Computed values

DFT (r2SCAN) predicts that Ga2BaGeS6 (P1) has a Ge quadrupolar coupling constant CQ (absolute value) of 7.40 MHz and a highest Ge NQR frequency of 1.21 MHz. DFT (r2SCAN) predicts that MoNb14Ti (Cmmm) has a Mo quadrupolar coupling constant CQ (absolute value) of 0.616 MHz and a highest Mo NQR frequency of 0.184 MHz. DFT (r2SCAN) gives CaPd3B (P21/m) a B quadrupolar coupling constant CQ (absolute value) of 0.358 MHz and a highest B NQR frequency of 0.200 MHz. DFT (r2SCAN) gives GaPd4As (Pnma) an As quadrupolar coupling constant CQ (absolute value) of 30.9 MHz and a highest As NQR frequency of 15.4 MHz. DFT (r2SCAN) predicts that TiSrSi3O9 (P-6c2) has a Ti quadrupolar coupling constant CQ (absolute value) of 0.527 MHz, a highest Ti NQR frequency of 0.113 MHz, a Vzz(Si) of 2.59 ×10²¹ V/m² and an electric field gradient asymmetry η at the silicon nucleus of 0.64. r2SCAN+rVV10 predicts that Rb4Mg3SnCl12 (Im-3m) has a Mg quadrupolar coupling constant CQ (absolute value) of 5.55 MHz, a highest Mg NQR frequency of 1.66 MHz and a Vzz(Sn) of 0.00 ×10²¹ V/m². DFT (r2SCAN) gives In4Rh2SrBa (Amm2) a Sr quadrupolar coupling constant CQ (absolute value) of 44.1 MHz and a highest Sr NQR frequency of 6.77 MHz. DFT (r2SCAN) predicts that Y6BiAs2S3 (C2/m) has an As quadrupolar coupling constant CQ (absolute value) of 15.2 MHz and a highest As NQR frequency of 7.61 MHz. DFT (r2SCAN) predicts that BaCaSn6 (P-6m2) has a Ca quadrupolar coupling constant CQ (absolute value) of 0.565 MHz and a highest Ca NQR frequency of 0.121 MHz. r2SCAN+rVV10 gives O2Zn2F6 (P2/c) an O quadrupolar coupling constant CQ (absolute value) of 9.28 MHz and a highest O NQR frequency of 2.71 MHz. r2SCAN+rVV10 gives C4H9CuNO3 (P21/c) a Cu quadrupolar coupling constant CQ (absolute value) of 48.5 MHz and a highest Cu NQR frequency of 24.3 MHz. DFT (r2SCAN) gives Hf2Pb4Sb2O13 (Imm2) a Sb quadrupolar coupling constant CQ (absolute value) of 103 MHz and a highest Sb NQR frequency of 30.8 MHz. r2SCAN+U gives Rb4Cu3HgF12 (Im-3m) a Cu quadrupolar coupling constant CQ (absolute value) of 168 MHz and a highest Cu NQR frequency of 83.8 MHz. DFT (r2SCAN) predicts that VNbTa2 (P4/mmm) has a Nb quadrupolar coupling constant CQ (absolute value) of 15.1 MHz, a highest Nb NQR frequency of 2.52 MHz, a Vzz(V) of -0.51 ×10²¹ V/m², an electric field gradient asymmetry η at the vanadium nucleus of 0.00, a V quadrupolar coupling constant CQ (absolute value) of 0.644 MHz and a highest V NQR frequency of 0.138 MHz. r2SCAN+U+rVV10 gives NiRb2HCl6 (C2/m) a Ni quadrupolar coupling constant CQ (absolute value) of 38.1 MHz, a highest Ni NQR frequency of 19.1 MHz, a Vzz(H) of 0.65 ×10²¹ V/m², an electric field gradient asymmetry η at the hydrogen nucleus of 0.01, a H quadrupolar coupling constant CQ (absolute value) of 0.045 MHz and a highest H NQR frequency of 0.034 MHz. r2SCAN+rVV10 gives MnCsSbSe3 (Cmc21) a Mn quadrupolar coupling constant CQ (absolute value) of 24.0 MHz, a highest Mn NQR frequency of 7.19 MHz, a Vzz(Sb) of -4.11 ×10²¹ V/m², an electric field gradient asymmetry η at the antimony nucleus of 0.25, a Sb quadrupolar coupling constant CQ (absolute value) of 53.9 MHz and a highest Sb NQR frequency of 16.0 MHz.